Relaxed structures from a DFT study of the aqueous oxidation of the Si-Si bond of SiF3-SiF3 (a cluster model of silicon) by H2O2; 3 further explicit waters, multistep oxidation

They can include metastable forms and fragments. Learned potentials proposed many of the starting structures.

The reactants' complex (6 F, 8 H, 5 O and 2 Si atoms, singlet), relaxed in B3LYP-D4 in a continuum of water:
21
pbc="F F F"
F -0.854 1.735 -0.818
Si -1.565 0.423 -1.386
F -3.131 0.758 -1.184
F -1.437 0.459 -2.984
Si -1.209 -1.643 -0.456
F -2.513 -2.289 0.22
F 0.024 -1.982 0.515
F -0.948 -2.659 -1.683
O 0.917 0.721 2.212
O 1.584 -0.524 2.484
O 0.848 -0.255 -1.61
O -1.602 0.044 1.353
O 2.272 1.458 -0.005
H 1.411 1.063 1.416
H 1.102 -1.156 1.916
H 1.431 0.362 -1.105
H 1.138 -0.21 -2.533
H -2.122 -0.347 2.072
H -0.747 0.334 1.756
H 3.229 1.316 0.077
H 2.174 2.391 -0.258

The products' complex (6 F, 8 H, 5 O and 2 Si atoms, singlet), relaxed in B3LYP-D4 in a continuum of water:
21
pbc="F F F"
F 2.321 -2.41 1.673
Si 0.899 -1.936 1.137
F -0.072 -1.997 2.396
F 0.412 -3.092 0.157
Si 1.481 0.358 -0.878
F 2.302 -0.953 -1.508
F 1.733 1.311 -2.228
F 2.824 0.954 -0.092
O 0.479 1.806 -0.198
O 0.91 -0.505 0.502
O -1.499 1.304 1.461
O -0.078 -0.238 -1.755
O -2.072 -0.793 -0.242
H 0.198 2.485 -0.833
H -2.044 -0.064 0.419
H -0.276 1.634 0.448
H -1.196 1.043 2.347
H -0.341 0.252 -2.551
H -0.915 -0.45 -1.202
H -2.947 -0.745 -0.656
H -2.119 2.037 1.604

An intermediate (6 F, 8 H, 5 O and 2 Si atoms, singlet), relaxed in B3LYP-D4 in a continuum of water:
21
pbc="F F F"
F 0.539 -0.416 -3.36
Si -0.037 0.293 -1.94
F -0.715 0.935 -0.479
F -0.347 1.7 -2.702
Si -1.724 -1.313 -1.729
F -1.759 -2.493 -2.817
F -1.666 -2.098 -0.315
F -3.212 -0.703 -1.763
O 0.643 2.307 2.226
O 0.076 2.983 1.092
O 1.675 0.015 1.395
O 0.151 -1.943 1.987
O 1.437 0.162 -1.161
H -0.111 2.209 2.838
H -0.202 2.239 0.504
H 1.288 0.867 1.762
H 1.625 0.084 0.378
H -0.52 -2.039 1.288
H -0.352 -1.802 2.806
H 1.048 -0.761 1.667
H 2.162 -0.227 -1.677

An intermediate (6 F, 8 H, 5 O and 2 Si atoms, singlet), relaxed in B3LYP-D4 in a continuum of water:
21
pbc="F F F"
F -0.947 1.899 -0.735
Si -1.756 0.501 -0.849
F -3.348 0.606 -0.58
F -1.899 0.572 -2.506
Si -0.683 -1.55 -0.794
F -1.986 -2.41 -0.218
F 0.285 -1.978 0.446
F -0.515 -2.461 -2.121
O 0.779 0.831 2.176
O 1.292 -0.432 2.629
O 0.999 -0.666 -1.482
O -1.646 0.562 1.177
O 2.229 1.199 -0.054
H 1.359 1.048 1.393
H 0.907 -1.068 1.99
H 1.477 0.043 -0.956
H 1.014 -0.394 -2.415
H -2.15 -0.092 1.691
H -0.74 0.655 1.606
H 3.184 1.051 0.047
H 2.145 2.085 -0.444

An intermediate (6 F, 8 H, 5 O and 2 Si atoms, singlet), relaxed in B3LYP-D4 in a continuum of water:
21
pbc="F F F"
F 1.189 0.82 -2.608
Si 0.124 0.142 -1.502
F -0.944 -0.417 -2.676
F 0.93 -1.317 -1.427
Si -1.081 2.171 -1.226
F -2.319 2.283 -2.284
F -0.308 3.565 -1.539
F -1.868 2.477 0.161
O 1.176 0.564 -0.057
O 0.894 1.857 0.496
O -1.183 -0.639 -0.177
O -0.335 -2.46 1.647
O 1.737 -0.919 1.818
H -0.17 -3.362 1.323
H 1.69 2.367 0.256
H -0.869 -1.327 0.469
H -1.966 -1.015 -0.614
H 1.498 -0.247 0.999
H -0.913 -2.557 2.422
H 1.751 -0.41 2.649
H 0.966 -1.576 1.868

An intermediate (6 F, 8 H, 5 O and 2 Si atoms, singlet), relaxed in B3LYP-D4 in a continuum of water:
21
pbc="F F F"
F 0.608 -0.485 2.152
Si -0.422 0.663 1.528
F 0.837 1.564 0.98
F -0.918 1.151 3.005
Si -1.946 2.072 0.337
F -3.53 1.774 0.457
F -1.856 3.65 0.681
F -1.694 2.054 -1.273
O -1.303 -0.447 0.585
O -0.962 -1.884 0.584
O 2.777 -1.166 0.451
O 0.943 -1.725 -1.237
O 0.347 0.363 -2.596
H 1.736 -1.513 -0.611
H -1.813 -2.26 0.291
H 3.313 -1.934 0.707
H 2.227 -0.96 1.231
H 0.168 -1.906 -0.621
H 0.714 -0.874 -1.77
H 1.111 0.951 -2.708
H -0.336 0.914 -2.172

An intermediate (6 F, 8 H, 5 O and 2 Si atoms, singlet), relaxed in B3LYP-D4 in a continuum of water:
21
pbc="F F F"
F -0.135 2.021 -1.731
Si 1.414 1.906 -1.238
F 2.208 1.651 -2.623
F 1.775 3.445 -0.896
Si 1.789 0.352 0.546
F 0.76 1.188 1.532
F 1.969 -0.867 1.64
F 3.339 0.853 0.725
O 1.187 -0.651 -0.69
O 0.917 -2.078 -0.424
O -2.27 0.055 -1.532
O -1.491 -0.345 2.436
O -1.614 -1.658 0.248
H -3.089 0.531 -1.321
H 0.993 -2.44 -1.327
H -1.584 0.743 -1.605
H -1.9 -0.963 -0.46
H -1.296 -0.895 3.212
H -0.731 0.26 2.351
H -0.683 -1.945 0.004
H -1.56 -1.163 1.152

An intermediate (6 F, 8 H, 5 O and 2 Si atoms, singlet), relaxed in B3LYP-D4 in a continuum of water:
21
pbc="F F F"
F -1.436 1.295 1.632
Si -0.841 -0.194 1.152
F -1.184 -0.996 2.564
F -2.264 -0.626 0.412
Si 1.351 0.423 1.802
F 1.714 1.999 1.755
F 2.642 -0.306 1.151
F 1.578 0.1 3.378
O -0.441 0.492 -0.647
O 0.909 0.926 -0.827
O -0.077 -1.862 0.481
O -1.83 2.345 -1.594
O 1.4 -1.579 -1.718
H -1.038 1.272 -1.029
H 1.276 0.148 -1.326
H 0.441 -1.849 -0.379
H -0.695 -2.613 0.435
H -2.236 2.876 -0.888
H -2.577 1.988 -2.104
H 2.284 -1.979 -1.68
H 1.021 -1.859 -2.568

An intermediate (6 F, 8 H, 5 O and 2 Si atoms, singlet), relaxed in B3LYP-D4 in a continuum of water:
21
pbc="F F F"
F 1.206 0.873 -1.498
Si 1.964 0.552 -0.12
F 2.627 2.009 0.18
F 3.297 -0.289 -0.426
Si 0.79 0.081 1.827
F 1.936 -0.961 2.407
F 0.904 1.139 3.042
F -0.456 -0.923 2.041
O -0.552 1.362 1.042
O -1.582 1.803 1.946
O 1.012 -1.635 -0.51
O -1.183 -1.529 -2.132
O -1.965 0.763 -0.904
H -1.13 1.061 0.187
H -1.38 2.754 2.02
H 0.25 -1.654 -1.14
H 1.669 -2.253 -0.867
H -1.018 -1.432 -3.084
H -1.796 -2.278 -2.054
H -1.714 -0.083 -1.358
H -2.878 0.639 -0.599

An intermediate (6 F, 8 H, 5 O and 2 Si atoms, singlet), relaxed in B3LYP-D4 in a continuum of water:
21
pbc="F F F"
F 0.02 -1.266 -2.368
Si -0.404 0.08 -1.443
F -0.841 1.381 -0.427
F -0.235 1.085 -2.709
Si -2.448 -0.981 -1.034
F -3.204 -1.451 -2.371
F -2.274 -2.326 -0.17
F -3.55 -0.133 -0.232
O -0.516 1.849 2.918
O -1.674 1.408 2.191
O 1.703 1.227 1.427
O 2.729 -1.958 -0.799
O 0.978 -0.156 -0.48
H -0.657 2.811 3.007
H -1.365 1.426 1.257
H 0.938 1.46 2.011
H 1.27 0.455 0.36
H 3.199 -1.868 -1.645
H 2.347 -2.851 -0.819
H 2.318 0.72 1.981
H 1.665 -0.912 -0.654

An intermediate (6 F, 8 H, 5 O and 2 Si atoms, singlet), relaxed in B3LYP-D4 in a continuum of water:
21
pbc="F F F"
F -2.19 1.741 1.607
Si -1.54 0.409 2.268
F -2.891 -0.331 2.807
F -0.927 0.944 3.674
Si -0.212 -1.061 0.957
F 0.56 -1.687 2.312
F -1.412 -2.239 0.937
F 0.745 -1.901 -0.124
O 0.669 1.512 1.329
O 1.033 0.27 0.711
O 0.226 -0.043 -2.96
O 2.099 0.86 -1.413
O -1.156 -0.29 -0.642
H 1.341 1.603 2.03
H 1.649 0.585 -0.459
H 0.399 -0.87 -3.441
H -0.15 0.571 -3.614
H 2.943 0.384 -1.512
H 1.462 0.519 -2.124
H -1.987 -0.751 -0.844
H -0.658 -0.224 -1.502

An intermediate (6 F, 8 H, 5 O and 2 Si atoms, singlet), relaxed in B3LYP-D4 in a continuum of water:
21
pbc="F F F"
F -0.944 0.632 2.168
Si 0.228 1.409 1.403
F 1.514 1.257 2.36
F -0.162 2.959 1.587
Si 0.767 0.94 -0.819
F 1.131 2.527 -1.132
F -0.158 0.778 -2.139
F 2.266 0.379 -1.045
O 0.214 -0.898 -0.498
O 0.622 -1.261 0.828
O -2.274 1.513 -0.212
O -2.232 -1.178 -0.49
O 2.784 -2.679 0.416
H -0.856 -1.09 -0.527
H 1.454 -1.808 0.65
H -2.431 2.026 -1.021
H -2.869 1.903 0.447
H -2.479 -0.219 -0.427
H -2.588 -1.496 -1.336
H 2.602 -3.5 -0.071
H 3.412 -2.194 -0.144
